Calculated properties

r²SCAN+SOC run on tetragonal SrMgAg (#129) finished: density of electronic states g(E) within roughly 0.2 eV on either side of the Fermi level = 0.649 states/eV per atom
DFT-HSE06 run on trigonal La10ZnAgPb6 (#162) finished: E_form = -0.7 eV/atom
PET-OMat-S (machine-learned potential) run on (001)-oriented tetragonal Rh4Pt surface (#87), 7.6 Å thick film finished: surface energy = 2.3 J/m2
DFT-PBEsol run on Pt5Pd3 (P4/mmm) finished: compression modulus = 258 GPa
DFT-HSE06 run on monoclinic Ir7SbSi10 (#6), dopant pair: middle (remark: doubtful: it includes the strain energy of another functional's geometry) finished: defect pairing energy (negative when pairing is favourable) = -0.717 eV
DFT-HSE06 run on orthorhombic TaNb2Ru3GeSi2 (#38) (remark: doubtful: it includes the strain energy of another functional's geometry) finished: mixing energy relative to Ta3Ru3GeSi2 and Nb3Ru3GeSi2 in the P-62m structure = -0.984 meV per atom
DFT-HSE06 run on (10-10)-oriented hexagonal HfPdAs surface (#189), 5.7 Å thick film finished: theoretical bandgap = 0.0 eV
DFT-r2SCAN run on RuCu8Al3 (P3m1), Au substituting for Cu (site 1 of 8), 12.5% Au finished: unit cell dimension a = 4.142 Å, c-axis length = 10.36 Å, average bond length at the dopant site (14 nearest neighbors) = 2.790 Å, change in cell volume per atom = 4.573 %
DFT-PBEsol run on Zr5Te4 (I4/m), Bi substituting for Zr (12-fold site), 1 in 15 finished: density of electronic states g(E) within roughly 0.4 eV on either side of the Fermi level = 0.566 states/eV per atom
DFT-r2SCAN run on (001)-oriented monoclinic Sc4FeGa surface (#15), 10.6 Å thick film finished: average nearest-neighbor distance ⟨dNN⟩ = 2.541 Å, distance between the top and bottom atomic planes of the slab = 10.01 Å, smallest interatomic separation = 2.344 Å
r²SCAN+SOC run on MoSi2-type Au2Al finished: theoretical bandgap = 0.0 eV [measured: Au2Al (phase not stated): band gap = 0 eV (metallic, no gap)]
DFT-r2SCAN run on tetragonal LiAg2PSe4 (#121) finished: E_form = -0.4 eV/atom
DFT-PBEsol run on M-YTaO4 (C2/c), As substituting for O (3-fold site), 1 in 16 finished: total spin moment per cell = 1 μ_B
DFT-PBEsol run on (11-20)-oriented rhombohedral RbCrSe2 surface (#166), 7.6 Å thick film finished: magnetic moment = 0.8 μ_B/atom
MACE-MPA-0 (machine-learned potential) run on rhombohedral Fe2Ni5 (#166) (remark: without LO-TO splitting) finished: top zone-centre optical mode = 279 1/cm
DFT-r2SCAN run on (010)-oriented orthorhombic Hf2ZrRhAu2Al3 surface (#38), 17.4 Å thick film finished: vacuum work function = 3.7 eV
DFT-HSE06 run on trigonal Cd2Zn4S3Te3 (#156), Sb_Cd center (next to 3 S and 1 Te), 1 out of 8 finished: substitution energy E_sub = 2.8 eV
DFT-PBEsol run on cubic MgLaAgIn (#216) finished: compression modulus = 60 GPa
rVV10 run on monoclinic Tl3SCl (#12), Tl_i^{0} center, supercell size: 30 atoms, reference: pure elements finished: formation energy = 0.7 eV
DFT-PBEsol run on orthorhombic BaClBr (#62), V_Br^{0} center, supercell size: 24 atoms, reference: pure elements finished: formation energy = 4.1 eV
mBEEF run on Al3B3As4Sb2 (P3m1) finished: theoretical energy separation between the highest filled and lowest empty states = 0.000 eV
AM05 run on A15 Mo3Sn (Pm-3n), Au substituting for Mo, 1 in 24 finished: density of electronic states g(E) within roughly 0.4 eV on either side of the Fermi level = 0.636 states/eV per atom
HISS run on La4Ge2As (I-42d), Si substituting for Ge, 1 in 8 finished: density of electronic states g(E) within roughly 0.4 eV on either side of the Fermi level = 0.630 states/eV per atom
r²SCAN+SOC run on tetragonal Pt2AgZn2 (#127) finished: cell volume per atom = 15 A^3/atom